DFT results

## Rb₂PbBi₂ (Ibam)
GGA-PBE results
magnetization M: 0.0 μB per atom

## SrPd₂Zn (R3̄m)
r2SCAN meta-GGA results
modulus of rigidity: 36 GPa
Young's modulus: 94 GPa

## cesium superoxide (Pnma)
r2SCAN+U results
heat of formation: -1.1 eV per atom
experimental value: CsO2 (I4/mmm): formation enthalpy = -68.3 kcal/mol (298 K)

## La₇CoN₂ (P3̄m1)
r2SCAN meta-GGA results
remark: the magnetic order is undecided
largest atomic magnetic moment: 1.58 μ_B
saturation magnetisation μ_0M_s: 0.00 T
unsigned degree of spin polarisation at EF: 0.0 %
energy of the lowest non-ferromagnetic order relative to the ferromagnetic state: -1 meV per magnetic atom

## VBN2 (C2/m)
r2SCAN meta-GGA results
heat of formation: -0.9 eV per atom

## Cr₄CoGaGe₂ (I4/mcm)
r2SCAN meta-GGA results
atomic volume: 14 Å³ per atom

## Nb₂CrAu₂ (I4/mmm)
r2SCAN meta-GGA results
heat of formation: 0.0 eV per atom

## scandium arsenate (P4/nbm)
HSE06 hybrid DFT results
computed band gap: 5.0 eV

## KIF₂ (P4/mmm)
r2SCAN meta-GGA results
atomic volume: 25 Å³ per atom

## RbFeBr₂F (I4/mmm)
r2SCAN meta-GGA results
magnetization M: 0.0 μB per atom

## SrLa₂MnS₅ (I4/mcm)
r2SCAN meta-GGA results
heat of formation: -2.2 eV per atom

## Ba₃Ho₂O₆ (Cmcm)
HSE06 hybrid DFT results
atomic volume: 18 Å³ per atom

## SrAg₂SnTe₄ (I4̄2m)
r2SCAN+rVV10 results
computed band gap: 0.0 eV

## U7N6Te4 (I4/mmm)
GGA-PBE results
density: 11.02 g/cm3
signed distance to the hull of all other phases (positive above): 19 meV atom⁻¹
cohesive energy per atom: 6.22 eV per atom
total DOS at the Fermi energy: 1.44 per eV per atom

## RbNaH₂S₂ (I4/m)
HSE06 hybrid DFT results
computed direct band gap: 4.43 eV
density: 2.22 g/cm3
signed distance to the hull of all other phases (positive above): 21 meV atom⁻¹

## Zr₆Fe₁₃Sb (I4/mcm)
r2SCAN meta-GGA results
heat of formation: -0.1 eV per atom